Relaxed structures from a DFT study of interstitial O near the interface of HfO2/SiO2 on Si(110)

They can include metastable forms and reference structures, such as a clean host or a free molecule. Learned potentials proposed many of the starting structures, and made any amorphous part.

A periodic cell (H4Hf34O131Si122), relaxed in r2SCAN:
291
Lattice="10.8885 0 0 0 11.549 0 -0.6497 0.8591 35.8661" pbc="T T T"
Si 2.403 5.84 0.15
Si 8.017 5.98 0.239
Si 6.706 7.954 0.223
Si 2.543 9.852 0.239
Si 6.755 3.943 0.316
Si 1.184 7.896 0.305
Si 7.902 10.014 0.304
Si 2.579 2.118 0.44
Si 1.223 0.211 0.54
Si 6.495 0.353 0.493
Si 8.096 2.03 0.49
Si 1.106 3.927 0.502
Si 3.926 5.947 2.061
Si 5.304 7.892 2.149
Si 5.354 4.053 2.247
Si 9.336 5.961 2.233
Si 3.886 9.786 2.207
Si 9.333 9.832 2.23
Si 3.931 2.165 2.344
Si 10.726 7.896 2.262
Si 5.18 0.191 2.37
Si 10.762 0.154 2.431
Si 9.435 2.083 2.388
Si 10.695 4.039 2.41
Si 2.593 5.969 4.097
Si 6.621 7.876 4.121
Si 6.649 0.169 4.202
Si 2.546 2.143 4.238
Si 7.989 2.105 4.233
Si 6.663 4.056 4.201
Si 8.011 5.979 4.169
Si 1.19 7.874 4.188
Si 2.566 9.779 4.181
Si 8 9.79 4.169
Si 1.247 0.172 4.284
Si 1.207 4.072 4.273
Si 5.288 0.181 6.103
Si 10.725 0.182 6.144
Si 3.949 2.118 6.12
Si 5.292 4.049 6.114
Si 3.919 5.963 6.079
Si 9.363 5.97 6.098
Si 5.284 7.875 6.055
Si 10.744 7.878 6.128
Si 3.94 9.8 6.106
Si 9.366 9.797 6.101
Si 9.368 2.118 6.159
Si 10.73 4.052 6.19
Si 6.63 0.194 8.023
Si 2.598 2.112 8.039
Si 7.996 5.963 8.002
Si 1.246 7.89 8.034
Si 6.619 7.875 7.979
Si 7.977 9.8 8.011
Si 1.233 11.738 8.018
Si 7.995 2.122 8.086
Si 1.242 4.022 8.097
Si 6.628 4.042 8.056
Si 2.593 5.951 8.064
Si 2.591 9.814 8.05
Si 9.495 5.941 9.805
Si -0.12 7.902 9.933
Si 5.26 7.88 9.902
Si 9.38 9.804 9.896
Si 10.698 11.733 9.858
Si 5.263 11.752 9.932
Si 3.882 2.13 10.013
Si 9.387 2.12 10.005
Si -0.115 4.018 10.024
Si 5.297 4.025 10.013
Si 3.913 9.821 10.022
Si 3.907 5.93 10.057
Si 6.861 7.829 11.602
Si 8.199 5.935 11.683
Si 6.815 4.056 11.839
Si 8.064 9.833 11.837
Si 1.083 11.725 11.774
Si 6.702 11.765 11.766
Si 2.362 2.147 11.862
Si 1.208 7.875 11.88
Si 8.086 2.085 11.986
Si 2.493 5.934 12.012
Si 2.494 9.85 11.953
Si 1.009 4.046 12.125
O 6.077 7.461 12.985
Si 5.216 0.396 13.517
Si 3.873 2.286 13.58
Si 5.312 4.163 13.586
Si -0.181 11.687 13.74
Si 9.266 5.99 13.766
Si -0.123 7.801 13.79
Si 9.39 9.673 13.806
Si 4.008 9.985 13.768
Si 3.833 5.933 13.976
Si 9.191 1.896 14.134
Si 5.049 7.961 14.12
Si 10.416 3.987 14.171
O 1.168 11.813 14.738
H 5.959 0.625 14.756
H 8.205 6.206 14.792
O 8.462 9.265 15.112
O 3.332 2.558 15.151
O 0.791 7.835 15.194
O 5.559 3.949 15.253
O 8.211 1.492 15.432
O 3.242 5.22 15.365
O 5.938 8.377 15.421
O 3.642 10.058 15.383
O 0.212 4.227 15.684
Si 4.03 3.86 15.889
Si 7.139 9.266 16.043
O 6.781 10.839 16.206
Si 1.131 11.546 16.325
O 0.31 10.149 16.46
Si 0.879 8.633 16.59
Si 7.585 0.625 16.678
O 0.371 1.204 17.02
Si 3.351 10.013 16.952
Si -0.153 4.529 17.222
O 2.398 8.701 17.154
O 2.505 11.384 17.16
O 9.386 5.426 17.372
O 4.007 3.77 17.476
O 7.337 8.587 17.475
O 6.512 1.472 17.57
O -0.05 7.987 17.715
O 8.758 11.672 17.681
O 1.047 5.279 18.018
O 10.378 3.219 18.097
O 4.49 9.966 18.105
Si 0.42 1.957 18.433
Si 8.636 5.775 18.741
O 7.046 5.915 18.671
O 1.889 2.32 19.035
Si 6.5 1.82 19.16
O 8.993 7.335 19.232
Hf 6.869 7.957 19.251
Si 10.487 8.015 19.273
O 7.303 3.179 19.394
Hf 3.627 3.718 19.396
Hf 9.105 11.143 19.531
Si 1.249 5.569 19.624
O -0.152 1.031 19.673
O 4.782 7.937 19.678
Si 4.229 9.514 19.668
O 4.993 2.067 19.805
O 2.839 5.599 19.847
O 7.246 0.619 20.008
O 0.605 7.012 20.035
O 10.386 9.465 19.985
O 7.728 9.626 19.991
O 8.989 4.991 20.117
O 2.73 9.813 20.144
O 0.581 4.394 20.504
O 5.013 4.794 20.527
Hf 6.989 4.567 20.767
O 5.236 10.156 20.757
Hf 1.593 1.465 21.086
O 6.698 6.735 21.052
O 2.972 2.964 21.168
Hf 4.478 6.656 21.433
O 9.03 11.312 21.572
Hf 6.912 10.78 21.665
O 3.163 12.038 21.808
Hf 10.09 4.662 21.946
Hf 4.575 2.115 22.009
O 3.077 7.976 22.032
O 0.713 11.21 22.004
O 6.374 3.075 22.094
O 9.531 7.466 22.115
Hf 2.477 10.007 22.154
Hf 9.986 9.45 22.261
O 8.072 5.037 22.562
O 9.428 2.88 22.706
O 7.798 9.235 22.684
O 5.634 12.024 22.656
O 0.998 2.178 22.836
O 3.39 5.587 22.808
Hf 7.73 7.14 22.851
O 0.502 5.558 23.022
O 0.937 8.792 22.964
O 5.593 7.419 23.124
Hf 10.127 0.893 23.245
Hf 1.769 6.989 23.47
O 3.742 2.906 23.748
Hf 7.567 2.917 23.774
O 3.764 10.03 23.776
O 8.208 0.971 23.893
O 9.813 10.513 23.925
O 5.967 4.694 24.47
Hf 4.001 4.849 24.55
Hf 4.861 8.506 24.641
O 6.259 10.143 24.645
Hf 4.942 11.692 24.599
O 6.037 1.884 24.818
Hf 1.89 2.315 24.757
O 8.329 6.72 24.779
O 3.319 7.13 24.849
O 0.167 1.181 25.027
O 3.103 0.783 25.271
O 2.065 4.296 25.285
O 0.678 6.827 25.377
Hf 8.258 10.55 25.404
O 7.947 3.525 25.671
Hf 7.136 5.453 26.039
O 5.856 7.097 26.017
O 9.675 9.211 26.007
Hf 9.785 7.339 26.141
O 8.86 12.038 26.486
O 4.495 9.249 26.621
O 3.882 5.428 26.665
O 5.238 11.819 26.656
Hf 6.432 2.35 26.76
Hf 1.736 5.693 26.82
O 1.585 2.067 26.9
O 7.353 9.86 27.08
Hf -0.124 12.084 27.056
O 4.386 2.58 27.193
Hf 3.237 0.809 27.428
O 6.223 4.28 27.431
O 8.561 6.152 27.358
O 1.726 10.852 27.385
Hf 4.453 7.352 27.479
O 0.126 4.679 27.574
O 2.44 7.562 27.62
Hf 5.716 10.222 27.941
O -0.129 7.421 28.002
Hf 1.113 9.053 28.271
Hf 4.379 4.191 28.428
O 6.794 1.626 28.533
O -0.448 1.765 28.498
O 2.44 4.574 28.492
O 10.367 10.458 28.46
Hf 1.024 3.054 28.71
Hf 9.761 5.679 28.994
O 4.89 6.068 29.045
O 5.355 8.511 28.957
O 4.278 11.45 29.035
O 2.623 1.852 29.278
O 8.241 4.633 29.749
O 8.021 11.29 29.676
Si 9.489 10.631 29.821
Si 7.296 1.159 29.983
O 0.179 4.344 30.14
O 1.731 8.987 30.08
O 4.693 3.303 30.307
O 9.188 9.151 30.293
Hf 4.096 1.154 30.608
O 8.333 2.197 30.631
O 9.748 6.738 30.669
Hf 5.352 7.22 30.651
O 6.021 0.917 30.939
O -0.476 11.455 30.858
Si 8.165 3.744 31.088
O 7.221 7.525 31.059
Si 8.781 7.9 31.204
O 3.987 8.408 31.384
Si 2.391 8.484 31.489
O 0.423 2.299 31.618
Si 0.047 3.884 31.706
Si 5.188 4.045 31.713
O 4.819 5.591 31.724
O 6.783 3.898 31.904
O 1.803 7.022 31.871
Si -0.227 0.879 32.107
O 9.388 4.07 32.127
O 3.278 11.755 32.116
O 1.107 4.642 32.66
O 9.007 8.367 32.739
O 1.975 9.486 32.678
O 4.407 3.074 32.785
O 9.274 1.101 32.902
Si 1.295 6.189 33.15
Si 2.267 11.009 33.133
O 0.847 11.77 33.102
O -0.17 6.633 33.636
Si 9.587 7.685 34.061
Si 4.344 3.031 34.417
O 2.284 6.405 34.44
Si 8.954 1.139 34.476
O 2.751 10.936 34.691
O 8.423 6.876 34.84
O 8.13 2.479 34.888
O 2.8 3.038 34.893
O 5.104 4.384 34.918
H 5.152 8.787 34.899
O 8.174 11.313 34.863
O 5.032 1.665 34.968
O -0.635 8.831 34.992
O -0.521 1.248 35.214
H -0.491 4.614 35.23

A periodic cell (H4Hf34O131Si122, charge -1, net moment 1 μB), relaxed in r2SCAN:
291
Lattice="10.8885 0 0 0 11.549 0 -0.6497 0.8591 35.8661" pbc="T T T"
Si 2.383 5.819 0.18
Si 6.74 3.923 0.332
Si 7.999 5.961 0.262
Si 1.165 7.878 0.325
Si 6.685 7.933 0.259
Si 2.53 9.831 0.26
Si 7.88 9.992 0.332
Si 6.476 0.333 0.518
Si 8.079 2.007 0.513
Si 2.565 2.094 0.454
Si 1.088 3.903 0.527
Si 1.207 0.189 0.557
Si 3.907 5.927 2.084
Si 5.288 7.87 2.19
Si 3.871 9.764 2.229
Si 5.336 4.03 2.263
Si 9.316 5.942 2.255
Si 10.703 7.88 2.283
Si 9.304 9.815 2.261
Si 10.741 0.132 2.447
Si 5.166 0.169 2.405
Si 3.911 2.141 2.361
Si 9.412 2.062 2.413
Si 10.675 4.017 2.437
Si 2.57 5.959 4.115
Si 6.633 0.159 4.249
Si 6.647 4.043 4.215
Si 7.994 5.965 4.196
Si 1.172 7.867 4.204
Si 6.607 7.865 4.162
Si 2.553 9.764 4.203
Si 7.981 9.777 4.212
Si 1.233 0.157 4.295
Si 2.528 2.126 4.26
Si 7.973 2.091 4.264
Si 1.192 4.059 4.298
Si 3.938 2.119 6.137
Si 5.275 4.052 6.126
Si 3.907 5.973 6.092
Si 9.355 5.977 6.123
Si 5.276 7.88 6.105
Si 3.931 9.807 6.129
Si 9.353 9.799 6.143
Si 5.281 0.182 6.164
Si 10.719 0.174 6.159
Si 9.365 2.117 6.177
Si 10.721 4.053 6.221
Si 10.736 7.879 6.154
Si 1.237 0.197 8.02
Si 6.634 4.069 8.047
Si 7.988 5.991 8.029
Si 6.604 7.9 8.045
Si 6.631 0.21 8.091
Si 2.592 2.12 8.058
Si 7.981 2.142 8.097
Si 1.246 4.043 8.118
Si 2.589 5.972 8.078
Si 1.245 7.919 8.057
Si 2.607 9.827 8.086
Si 7.973 9.812 8.072
Si 9.492 5.998 9.83
Si 10.666 11.778 9.828
Si 3.911 2.16 10.009
Si 9.386 2.169 9.997
Si 5.323 4.047 10.005
Si -0.117 4.078 10.039
Si 3.941 5.96 10.041
Si 5.286 7.901 10.007
Si -0.112 7.953 9.968
Si 9.356 9.844 9.979
Si 5.277 11.768 10.027
Si 3.913 9.85 10.072
Si 1.064 0.295 11.712
Si 8.227 5.915 11.733
Si 6.874 7.767 11.743
Si 2.372 2.24 11.82
Si 6.873 4.026 11.805
Si 1.271 7.939 11.879
Si 6.664 11.774 11.932
Si 8.118 2.056 11.989
Si 2.577 6.008 12.002
Si 8.046 9.815 11.957
Si 2.437 9.984 11.958
Si 1.049 4.143 12.108
O 4.92 9.19 13.056
Si 5.387 4.199 13.53
Si 3.818 2.493 13.563
Si 5.176 0.665 13.709
Si 5.608 7.845 13.665
Si -0.127 11.746 13.696
Si 9.328 6.008 13.782
Si 4.072 6.076 13.843
Si -0.049 7.808 13.777
Si 9.518 9.711 13.835
Si 3.944 10.276 13.773
Si 9.245 1.934 14.114
Si 10.487 4.015 14.149
O 1.254 11.859 14.667
H 8.286 6.234 14.826
H 5.813 0.994 14.992
O 6.385 8.315 15.016
O 3.257 2.877 15.114
O 5.635 4.008 15.212
O 0.859 7.815 15.192
O 3.517 5.55 15.345
O 8.794 9.359 15.297
O 3.886 9.69 15.325
O 8.272 1.524 15.425
O 0.299 4.241 15.669
Si 4.109 4.089 15.847
Si 7.313 9.257 15.933
O 6.851 10.816 16.056
Si 1.269 11.541 16.236
O 0.448 10.16 16.421
Si 7.619 0.602 16.605
Si 0.95 8.627 16.57
Si 3.478 9.914 16.861
O 2.732 11.357 16.895
O 0.525 1.154 17.016
Si -0.097 4.513 17.195
O 2.454 8.686 17.178
O 4.06 3.941 17.444
O 9.438 5.405 17.356
O 7.234 8.563 17.381
O 6.535 1.415 17.53
O 8.776 11.641 17.638
O -0.005 8.013 17.697
O 10.435 3.182 18.043
O 1.091 5.256 18.02
O 4.554 9.931 18.077
Si 0.49 1.938 18.4
O 7.075 5.905 18.633
Si 8.666 5.772 18.704
O 1.95 2.32 19.014
Si 6.524 1.808 19.107
O 9.006 7.345 19.169
Hf 6.876 7.954 19.18
Si 10.509 8.012 19.244
O 7.319 3.174 19.341
Hf 3.662 3.721 19.344
Hf 9.135 11.143 19.489
O -0.1 1.025 19.643
Si 1.269 5.552 19.623
Si 4.246 9.497 19.632
O 4.791 7.918 19.657
O 5.015 2.063 19.753
O 2.855 5.593 19.868
O 7.744 9.627 19.913
O 7.276 0.624 19.977
O 0.6 6.988 20.018
O 10.405 9.455 19.972
O 9.012 4.998 20.089
O 2.751 9.811 20.11
O 0.596 4.368 20.493
O 5.038 4.785 20.495
Hf 7.012 4.561 20.723
O 5.251 10.142 20.724
O 6.711 6.726 21.014
Hf 1.621 1.481 21.072
O 3.007 2.97 21.147
Hf 4.49 6.642 21.4
O 9.051 11.303 21.537
Hf 6.927 10.774 21.608
O 3.187 12.038 21.778
Hf 10.104 4.669 21.926
Hf 4.6 2.111 21.98
O 3.09 7.968 22.004
O 0.737 11.21 21.988
O 6.4 3.066 22.056
O 9.548 7.454 22.09
Hf 2.497 10.004 22.122
Hf 10 9.44 22.228
O 8.082 5.031 22.532
O 7.804 9.224 22.619
O 5.661 12.011 22.626
O 9.455 2.881 22.684
O 1.023 2.17 22.831
O 3.408 5.581 22.795
Hf 7.735 7.134 22.812
O 0.954 8.79 22.937
O 0.524 5.558 22.997
O 5.607 7.414 23.098
Hf 10.147 0.884 23.224
Hf 1.79 6.99 23.447
O 3.761 2.89 23.73
Hf 7.586 2.914 23.745
O 3.787 10.025 23.745
O 8.236 0.978 23.878
O 9.811 10.498 23.894
O 5.978 4.687 24.441
Hf 4.012 4.833 24.531
Hf 4.879 8.498 24.618
O 6.285 10.131 24.626
Hf 4.971 11.682 24.576
Hf 1.91 2.294 24.748
O 6.053 1.879 24.788
O 8.335 6.73 24.751
O 3.331 7.135 24.83
O 0.186 1.153 25.011
O 3.129 0.763 25.259
O 2.075 4.276 25.269
O 0.687 6.809 25.359
Hf 8.279 10.535 25.394
O 7.959 3.523 25.644
Hf 7.147 5.45 26.01
O 5.862 7.087 25.996
O 9.714 9.212 25.994
Hf 9.798 7.333 26.119
O 8.871 12.023 26.476
O 3.885 5.418 26.645
O 4.51 9.243 26.602
O 5.275 11.812 26.638
Hf 6.44 2.346 26.735
Hf 1.742 5.674 26.806
O 1.597 2.044 26.888
Hf -0.108 12.063 27.046
O 7.37 9.821 27.057
O 4.393 2.567 27.175
O 8.574 6.137 27.329
Hf 3.254 0.79 27.417
O 6.223 4.279 27.396
O 1.734 10.835 27.379
Hf 4.457 7.341 27.46
O 0.136 4.659 27.563
O 2.445 7.547 27.606
Hf 5.737 10.202 27.925
O -0.123 7.402 27.98
Hf 1.111 9.035 28.264
Hf 4.391 4.175 28.419
O -0.439 1.749 28.48
O 6.801 1.669 28.524
O 2.452 4.549 28.474
O 10.368 10.439 28.459
Hf 1.03 3.035 28.708
O 5.363 8.495 28.939
Hf 9.761 5.661 28.979
O 4.892 6.054 29.025
O 4.296 11.435 29.017
O 2.626 1.822 29.265
O 8.005 11.29 29.615
O 8.242 4.612 29.727
Si 9.467 10.619 29.807
Si 7.294 1.159 29.962
O 0.181 4.331 30.129
O 1.71 8.955 30.076
O 4.678 3.284 30.301
O 9.132 9.149 30.285
Hf 4.094 1.132 30.606
O 8.336 2.181 30.626
O 9.738 6.739 30.635
Hf 5.341 7.196 30.644
O 6.022 0.903 30.917
O -0.52 11.448 30.853
Si 8.16 3.731 31.074
O 7.209 7.49 31.058
Si 8.766 7.886 31.201
O 3.97 8.384 31.357
Si 2.374 8.459 31.491
O 0.396 2.282 31.604
Si 0.04 3.872 31.701
Si 5.173 4.021 31.715
O 4.803 5.569 31.707
O 6.773 3.885 31.878
O 1.787 7.003 31.883
Si -0.256 0.865 32.109
O 9.379 4.071 32.108
O 3.274 11.736 32.11
O 1.101 4.624 32.652
O 9.003 8.343 32.732
O 1.973 9.474 32.668
O 4.404 3.051 32.79
O 9.254 1.084 32.915
Si 2.258 10.995 33.137
O 0.838 11.752 33.074
Si 1.274 6.169 33.167
O -0.205 6.596 33.621
Si 9.569 7.662 34.069
Si 4.333 3.01 34.433
Si 8.943 1.112 34.499
O 2.255 6.39 34.454
O 2.726 10.922 34.693
O 8.395 6.872 34.845
O 8.126 2.455 34.911
O 2.786 3.022 34.898
O 5.099 4.364 34.916
H 5.125 8.759 34.938
O 8.159 11.289 34.884
O 5.016 1.643 34.982
O -0.632 8.804 34.983
O -0.516 1.209 35.203
H -0.506 4.594 35.25

A periodic cell (H4Hf34O131Si122), relaxed in HSE06:
291
Lattice="10.8885 0 0 0 11.549 0 -0.6497 0.8591 35.8661" pbc="T T T"
Si 2.387 5.843 0.185
Si 8.009 5.983 0.291
Si 1.164 7.897 0.332
Si 6.699 7.956 0.266
Si 2.536 9.847 0.254
Si 7.888 10.022 0.336
Si 6.752 3.946 0.362
Si 6.484 0.364 0.519
Si 8.093 2.03 0.522
Si 2.576 2.122 0.467
Si 1.099 3.927 0.54
Si 1.223 0.209 0.565
Si 3.913 5.945 2.088
Si 5.292 7.888 2.186
Si 3.875 9.78 2.226
Si 5.338 4.049 2.28
Si 9.325 5.962 2.28
Si 10.706 7.9 2.29
Si 9.314 9.836 2.265
Si 5.165 0.187 2.394
Si 9.426 2.079 2.42
Si 3.917 2.16 2.377
Si 10.681 4.037 2.442
Si 10.754 0.151 2.453
Si 2.574 5.966 4.112
Si 6.626 0.163 4.229
Si 6.646 4.051 4.229
Si 7.993 5.975 4.211
Si 1.172 7.87 4.21
Si 6.603 7.872 4.16
Si 2.55 9.771 4.196
Si 7.979 9.787 4.205
Si 1.232 0.163 4.305
Si 2.524 2.137 4.263
Si 7.969 2.098 4.252
Si 1.191 4.068 4.3
Si 5.257 0.173 6.125
Si 3.92 2.113 6.145
Si 5.268 4.041 6.133
Si 3.897 5.955 6.088
Si 9.343 5.965 6.139
Si 5.262 7.867 6.091
Si 10.723 7.87 6.149
Si 3.916 9.787 6.121
Si 9.341 9.785 6.139
Si 10.702 0.169 6.156
Si 9.35 2.106 6.169
Si 10.705 4.045 6.209
Si 7.969 5.961 8.04
Si 6.584 7.861 8.025
Si 1.213 11.719 8.019
Si 6.608 11.723 8.034
Si 2.561 2.105 8.061
Si 7.968 2.101 8.083
Si 1.197 4.023 8.122
Si 6.617 4.03 8.061
Si 2.565 5.938 8.059
Si 1.214 7.874 8.058
Si 2.567 9.796 8.061
Si 7.951 9.78 8.055
Si 10.677 11.704 9.847
Si 9.394 5.964 9.903
Si 5.255 11.728 9.946
Si 3.879 2.112 10.009
Si 9.37 2.091 9.981
Si 5.284 4.006 10.005
Si 10.687 4.026 10.026
Si 3.882 5.902 10.035
Si -0.155 7.892 9.961
Si 5.228 7.858 9.953
Si 3.898 9.803 10.022
Si 9.344 9.79 9.954
Si 6.722 7.846 11.748
Si 1.105 11.707 11.725
Si 2.344 2.136 11.824
Si 6.806 3.99 11.825
Si 8.071 5.951 11.8
Si 6.701 11.732 11.78
Si 2.426 5.874 11.933
Si 1.214 7.86 11.878
Si 8.057 9.793 11.929
Si 8.096 2.044 11.956
Si 2.514 9.83 11.961
Si 0.958 4.01 12.082
Si 5.222 0.441 13.525
Si 5.303 4.009 13.544
Si 3.815 2.224 13.566
Si 5.503 8.221 13.656
Si 4.11 10.012 13.712
Si -0.119 11.736 13.684
Si 3.793 5.702 13.819
Si 9.262 5.998 13.801
Si -0.097 7.787 13.793
Si 9.519 9.723 13.854
Si 9.216 1.911 14.087
Si 10.415 3.99 14.131
O 4.492 7.095 14.237
O 1.236 11.895 14.657
H 5.95 0.688 14.77
O 6.551 8.549 14.839
H 8.272 6.2 14.894
O 3.324 2.457 15.153
O 5.539 3.876 15.218
O 3.186 5.076 15.221
O 0.825 7.788 15.185
O 3.912 9.774 15.342
O 8.265 1.542 15.405
O 8.86 9.487 15.354
O 0.202 4.2 15.646
Si 4.009 3.788 15.845
Si 7.363 9.353 15.954
O 6.881 10.885 16.16
Si 1.284 11.556 16.225
O 0.48 10.162 16.346
Si 0.953 8.632 16.548
Si 7.653 0.677 16.654
Si 3.475 9.927 16.866
O 2.72 11.361 16.92
O 0.536 1.151 17.022
O 2.46 8.68 17.13
Si -0.16 4.487 17.183
O 9.373 5.368 17.346
O 7.199 8.541 17.324
O 3.983 3.77 17.434
O 6.564 1.501 17.545
O -0.012 8.063 17.683
O 8.825 11.742 17.663
O 10.412 3.156 18.036
O 1.019 5.26 17.978
O 4.535 9.931 18.091
Si 0.483 1.929 18.408
O 7.049 5.921 18.635
Si 8.637 5.777 18.702
O 1.929 2.321 19.034
Si 6.537 1.843 19.134
O 8.99 7.358 19.124
Hf 6.858 7.968 19.154
Si 10.492 8.023 19.227
O 7.332 3.2 19.38
Hf 3.648 3.722 19.365
Hf 9.134 11.157 19.502
Si 1.232 5.546 19.578
Si 4.232 9.506 19.646
O -0.096 1.017 19.651
O 4.783 7.932 19.663
O 5.032 2.084 19.78
O 2.818 5.57 19.794
O 7.723 9.648 19.871
O 7.276 0.638 19.976
O 0.581 6.989 19.979
O 10.382 9.455 19.97
O 8.992 5.033 20.094
O 2.744 9.823 20.13
O 0.564 4.383 20.472
O 5.02 4.823 20.503
Hf 6.994 4.591 20.741
O 5.242 10.151 20.727
O 6.713 6.763 21.01
Hf 1.618 1.47 21.079
O 3.008 2.96 21.144
Hf 4.508 6.678 21.427
O 9.044 11.31 21.535
Hf 6.92 10.782 21.596
O 3.183 12.044 21.807
Hf 10.098 4.686 21.925
Hf 4.602 2.117 21.992
O 3.1 7.989 22.025
O 0.731 11.213 21.993
O 6.387 3.097 22.078
O 9.558 7.475 22.111
Hf 2.499 10.014 22.144
Hf 10.006 9.458 22.238
O 8.079 5.06 22.526
O 7.8 9.236 22.594
O 5.67 12.022 22.635
O 9.45 2.909 22.707
O 1.016 2.172 22.829
O 3.41 5.602 22.792
Hf 7.745 7.154 22.813
O 0.96 8.803 22.948
O 0.528 5.57 22.985
O 5.615 7.416 23.108
Hf 10.14 0.902 23.245
Hf 1.789 6.996 23.451
O 3.759 2.911 23.729
Hf 7.58 2.924 23.761
O 3.793 10.033 23.767
O 8.238 1.002 23.89
O 9.798 10.514 23.899
O 5.977 4.699 24.463
Hf 4.013 4.857 24.532
Hf 4.884 8.504 24.631
O 6.287 10.134 24.641
Hf 4.972 11.687 24.585
Hf 1.914 2.312 24.742
O 6.055 1.882 24.812
O 8.33 6.737 24.758
O 3.337 7.127 24.835
O 0.2 1.17 25.016
O 3.134 0.791 25.261
O 2.09 4.292 25.271
O 0.692 6.813 25.362
Hf 8.281 10.542 25.419
O 7.95 3.534 25.658
Hf 7.145 5.46 26.02
O 5.863 7.099 26.009
O 9.692 9.205 25.997
Hf 9.801 7.332 26.12
O 8.903 12.027 26.476
O 4.505 9.241 26.601
O 5.249 11.815 26.643
O 3.894 5.426 26.658
Hf 6.444 2.358 26.754
Hf 1.753 5.688 26.808
O 1.607 2.064 26.89
O 7.363 9.868 27.091
Hf -0.092 12.084 27.054
O 4.412 2.573 27.218
O 8.586 6.143 27.331
Hf 3.252 0.812 27.417
O 6.232 4.287 27.418
O 1.736 10.848 27.381
Hf 4.454 7.35 27.467
O 0.146 4.687 27.578
O 2.443 7.555 27.608
Hf 5.712 10.219 27.923
O -0.125 7.426 27.985
Hf 1.117 9.05 28.275
Hf 4.4 4.201 28.431
O 6.841 1.625 28.514
O -0.42 1.773 28.484
O 2.46 4.569 28.478
O -0.494 10.467 28.49
Hf 1.041 3.061 28.705
O 5.333 8.518 28.945
Hf 9.769 5.685 28.986
O 4.899 6.079 29.038
O 4.287 11.448 29.02
O 2.632 1.844 29.273
O 8.254 4.634 29.739
O 8.059 11.302 29.696
Si 9.529 10.659 29.856
Si 7.318 1.164 29.973
O 0.19 4.348 30.141
O 1.746 8.964 30.077
O 4.682 3.307 30.325
O 9.255 9.195 30.38
Hf 4.103 1.151 30.597
O 8.334 2.207 30.64
O 9.726 6.756 30.648
Hf 5.356 7.239 30.643
O 6.028 0.919 30.905
O -0.444 11.506 30.875
O 7.22 7.589 31.023
Si 8.17 3.755 31.08
Si 8.782 7.919 31.217
O 3.987 8.404 31.394
Si 2.394 8.495 31.5
O 0.424 2.329 31.66
Si 0.048 3.909 31.712
Si 5.192 4.058 31.722
O 4.84 5.605 31.712
O 6.788 3.911 31.89
O 1.79 7.053 31.919
Si -0.215 0.908 32.141
O 9.387 4.096 32.117
O 3.297 11.784 32.135
O 1.102 4.671 32.666
O 1.985 9.526 32.66
O 4.423 3.116 32.821
O 8.971 8.318 32.773
O 9.283 1.102 32.937
Si 2.282 11.034 33.144
O 0.869 11.803 33.124
Si 1.286 6.205 33.185
O -0.182 6.625 33.679
Si 9.569 7.669 34.099
Si 4.349 3.058 34.449
Si 8.951 1.136 34.509
O 2.268 6.413 34.478
O 2.743 10.926 34.707
O 8.136 2.477 34.929
O 2.808 3.059 34.932
O 8.416 6.869 34.899
H 5.149 8.783 34.941
O 8.16 11.319 34.896
O 5.031 1.689 34.998
O 5.107 4.404 34.962
O 10.242 8.821 35.014
O -0.527 1.23 35.247
H -0.494 4.614 35.267
